Computed values

Task: estimate the r²SCAN result for a Zn atom (bonded to 4 O; 3.61 Å from the defect) at an O vacancy holding two H (charge +2; as one H on metal and a hydroxyl; the missing O was bonded to 2 Ga and 1 Zn; nearest metals Ga at 1.9 Å, Ga at 1.9 Å, Ga at 2.9 Å, Zn at 3.0 Å and Zn at 3.3 Å) in amorphous gallium zinc oxide with an atomic Ga:Zn ratio of 1:2 (remark: such values missed their lab check; a learned potential made the glass).
Answer: quadrupole coupling C_Q of ⁶⁷Zn 19.1 MHz and field-gradient asymmetry η 0.65

Q: What does r²SCAN give for a Zn atom (bonded to 4 O; 3.26 Å from the defect) at an O vacancy holding one H (charge +1; as H on metal; the missing O was bonded to 2 In and 1 Ga; nearest metals Ga at 1.9 Å, In at 1.9 Å, In at 2.5 Å, Ga at 2.9 Å and Zn at 3.0 Å) in In-Ga-Zn oxide (amorphous, 2:3:1 metal atomic ratio) (remark: such values missed their lab check; a learned potential made the glass; the sign means little, as η is near 1)?
A: The quadrupole coupling C_Q of ⁶⁷Zn is 5.4 MHz and the field-gradient asymmetry η is 0.91.

Q: What does HSE06 on r2SCAN geometries give for a Zn atom (bonded to 4 O; 2.58 Å from the defect) at interstitial H (charge +1; as a hydroxyl; nearest metals Zn at 2.2 Å, Zn at 2.3 Å, Zn at 2.4 Å, Zn at 2.5 Å and Zn at 2.6 Å) in amorphous indium zinc oxide with an atomic In:Zn ratio of 1:5 (remark: such values missed their lab check; a learned potential made the glass)?
A: The quadrupole coupling C_Q of ⁶⁷Zn is 13.0 MHz.

Task: estimate the LAK on r2SCAN geometries result for a Zn atom (bonded to 3 O; to 4 O without the defect; 3.70 Å from the defect) at interstitial H (charge -1; as a hydroxyl; nearest metals Zn at 2.5 Å, Zn at 2.5 Å, Zn at 2.8 Å, Zn at 2.9 Å and Ga at 3.0 Å) in amorphous gallium zinc oxide with an atomic Ga:Zn ratio of 1:5 (remark: such values missed their lab check; a learned potential made the glass; metals trap two of the electrons, and in HSE06 such forms are almost never as stable as charge +1; includes a lasting rearrangement of the glass; the sign means little, as η is near 1).
Answer: quadrupole coupling C_Q of ⁶⁷Zn 19.8 MHz

Q: What does HSE06 on r2SCAN geometries give for a Zn atom (bonded to 4 O; 3.90 Å from the defect) at an O vacancy (charge 0; the missing O was bonded to 2 In and 1 Zn; nearest metals In at 1.6 Å, Zn at 1.6 Å, In at 2.1 Å, Zn at 2.9 Å and Zn at 3.2 Å) in amorphous indium zinc oxide with an atomic In:Zn ratio of 1:2 (remark: such values missed their lab check; a learned potential made the glass)?
A: The quadrupole coupling C_Q of ⁶⁷Zn is -15.9 MHz.

Q: What does HSE06 on r2SCAN geometries give for a Zn atom (bonded to 6 O; 4.00 Å from the defect) at interstitial H (charge -1; as H on metal; nearest metals Ga at 1.6 Å, Zn at 1.9 Å, Ga at 3.0 Å, Ga at 3.3 Å and Ga at 3.6 Å) in amorphous gallium zinc oxide with an atomic Ga:Zn ratio of 2:1 (remark: such values missed their lab check; a learned potential made the glass; usually not the lowest form at this charge; includes a lasting rearrangement of the glass)?
A: The quadrupole coupling C_Q of ⁶⁷Zn is -24.1 MHz.

Task: estimate the LAK on r2SCAN geometries result for a Zn atom (bonded to 4 O; 3.23 Å from the defect) at an O vacancy holding one H (charge -1; as H on metal; the missing O was bonded to 1 In and 3 Zn; nearest metals Zn at 1.9 Å, Zn at 2.1 Å, Zn at 2.1 Å, In at 2.2 Å and Zn at 3.1 Å) in amorphous indium zinc oxide with an atomic In:Zn ratio of 1:3 (remark: such values missed their lab check; a learned potential made the glass; it may ionize in a larger cell; metals trap two of the electrons, and in HSE06 such forms are almost never as stable as charge +1).
Answer: quadrupole coupling C_Q of ⁶⁷Zn -27.1 MHz

Q: What does r²SCAN give for a Zn atom (bonded to 5 O at 1.93 to 2.31 Å) in amorphous In-Ga-Zn oxide (In:Ga:Zn = 2:1:3) (defect-free, quenched sample 3) (remark: such values missed their lab check; a learned potential made the glass; the sign means little, as η is near 1)?
A: The quadrupole coupling C_Q of ⁶⁷Zn is 24.0 MHz and the field-gradient asymmetry η is 0.97.

Q: What does r²SCAN give for a Zn atom (bonded to 5 O at 1.91 to 2.30 Å) in In-Ga-Zn oxide (amorphous, 10:1:1 metal atomic ratio) (defect-free, melt-quenched sample 5) (remark: such values missed their lab check; a learned potential made the glass)?
A: The quadrupole coupling C_Q of ⁶⁷Zn is -26.4 MHz and the field-gradient asymmetry η is 0.39.

Task: estimate the HSE06 on r2SCAN geometries result for a Zn atom (bonded to 4 O at 1.89 to 2.29 Å) in amorphous In-Ga-Zn oxide (In:Ga:Zn = 2:1:1) (defect-free, quenched sample 8) (remark: such values missed their lab check; a learned potential made the glass).
Answer: quadrupole coupling C_Q of ⁶⁷Zn -32.6 MHz

Q: What does LAK on r2SCAN geometries give for a Zn atom (bonded to 4 O; 3.67 Å from the defect) at an O vacancy (charge +2; the missing O was bonded to 1 Ga and 3 Zn; nearest metals Zn at 2.2 Å, Ga at 2.3 Å, Zn at 2.5 Å, Zn at 2.6 Å and Ga at 3.1 Å) in In-Ga-Zn oxide (amorphous, 1:3:6 metal atomic ratio) (remark: such values missed their lab check; a learned potential made the glass; includes a lasting rearrangement of the glass)?
A: The quadrupole coupling C_Q of ⁶⁷Zn is 21.3 MHz.

Task: estimate the LAK on r2SCAN geometries result for a Zn atom (bonded to 5 O; 2.44 Å from the defect) at interstitial H (charge -1; as a hydroxyl; nearest metals Ga at 2.4 Å, Zn at 2.4 Å, In at 2.5 Å, In at 2.8 Å and Ga at 3.3 Å) in amorphous InGaZnO4 cooled from the melt at 3 K/ps (remark: such values missed their lab check; a learned potential made the glass; it may ionize in a larger cell; metals trap two of the electrons, and in HSE06 such forms are almost never as stable as charge +1; includes a lasting rearrangement of the glass).
Answer: quadrupole coupling C_Q of ⁶⁷Zn -19.1 MHz

Task: estimate the r²SCAN result for a Zn atom (bonded to 4 O at 1.91 to 2.01 Å) in In-Ga-Zn oxide (amorphous, 2:1:2 metal atomic ratio) (defect-free, melt-quenched sample 7) (remark: such values missed their lab check; a learned potential made the glass).
Answer: quadrupole coupling C_Q of ⁶⁷Zn 12.0 MHz and field-gradient asymmetry η 0.87

Task: estimate the r²SCAN result for a Zn atom (bonded to 5 O; 2.71 Å from the defect) at interstitial H (charge -1; as H on metal; nearest metals Ga at 1.6 Å, Ga at 2.5 Å, Zn at 2.7 Å, Ga at 2.8 Å and Zn at 3.0 Å) in amorphous Ga-Zn oxide (Ga:Zn = 1:1) (remark: such values missed their lab check; a learned potential made the glass; usually not the lowest form at this charge; includes a lasting rearrangement of the glass).
Answer: quadrupole coupling C_Q of ⁶⁷Zn 25.6 MHz and field-gradient asymmetry η 0.21

Task: estimate the r²SCAN result for a Zn atom (neighbours O at 1.97, 1.98, 2.12 and 2.17 Å; H at 1.72 Å; nearest metal Ga at 2.69 Å; 1.72 Å from the defect) at an O vacancy holding one H (charge -1; as H on metal; the missing O was bonded to 2 Ga and 1 Zn; nearest metals Ga at 1.6 Å, Ga at 1.6 Å, Zn at 2.3 Å, Ga at 2.9 Å and Ga at 3.1 Å) in amorphous gallium zinc oxide with an atomic Ga:Zn ratio of 5:1 (remark: such values missed their lab check; a learned potential made the glass; metals trap two of the electrons).
Answer: quadrupole coupling C_Q of ⁶⁷Zn 19.0 MHz and field-gradient asymmetry η 0.86

Q: What does HSE06 on r2SCAN geometries give for a Zn atom (bonded to 5 O; 3.16 Å from the defect) at interstitial H (charge +1; as a hydroxyl; nearest metals Ga at 2.5 Å, In at 2.6 Å, In at 2.7 Å, In at 2.8 Å and In at 2.8 Å) in amorphous In-Ga-Zn oxide (In:Ga:Zn = 3:2:1) (remark: such values missed their lab check; a learned potential made the glass; the sign means little, as η is near 1)?
A: The quadrupole coupling C_Q of ⁶⁷Zn is -14.5 MHz.

Task: estimate the r²SCAN result for a Zn atom (bonded to 5 O; 2.79 Å from the defect) at interstitial H (charge -1; as a hydroxyl; nearest metals In at 2.4 Å, In at 2.7 Å, In at 2.7 Å, In at 2.8 Å and Zn at 2.8 Å) in amorphous indium zinc oxide with an atomic In:Zn ratio of 2:1 (remark: such values missed their lab check; a learned potential made the glass; the structure isn't a minimum in HSE06; it may ionize in a larger cell; metals trap two of the electrons, and in HSE06 such forms are almost never as stable as charge +1).
Answer: quadrupole coupling C_Q of ⁶⁷Zn 12.5 MHz and field-gradient asymmetry η 0.55

Task: estimate the LAK on r2SCAN geometries result for a Zn atom (with a share of the trapped electrons; neighbours O at 1.98, 2.01 and 2.03 Å; nearest metal In at 2.61 Å; 2.52 Å from the defect) at interstitial H (charge -1; as a hydroxyl; nearest metals Zn at 2.3 Å, In at 2.5 Å, Zn at 2.5 Å, Zn at 2.7 Å and In at 3.0 Å) in amorphous indium zinc oxide with an atomic In:Zn ratio of 1:1 (remark: such values missed their lab check; a learned potential made the glass; it may ionize in a larger cell; metals trap two of the electrons, and in HSE06 such forms are almost never as stable as charge +1; includes a lasting rearrangement of the glass).
Answer: quadrupole coupling C_Q of ⁶⁷Zn 13.3 MHz and field-gradient asymmetry η 0.70

Task: estimate the r²SCAN result for a Zn atom (bonded to 4 O; 2.36 Å from the defect) at an O vacancy with one H 3.8 Å away (charge -1; as H on metal; the missing O was bonded to 3 Ga; the metals nearest to the vacant site are Ga at 1.4 Å, In at 2.1 Å, Zn at 2.4 Å, Ga at 3.3 Å and Ga at 3.4 Å) in In-Ga-Zn oxide (amorphous, 1:3:2 metal atomic ratio) (remark: such values missed their lab check; a learned potential made the glass; metals trap two of the electrons, and in HSE06 such forms are almost never as stable as charge +1).
Answer: quadrupole coupling C_Q of ⁶⁷Zn -18.3 MHz and field-gradient asymmetry η 0.54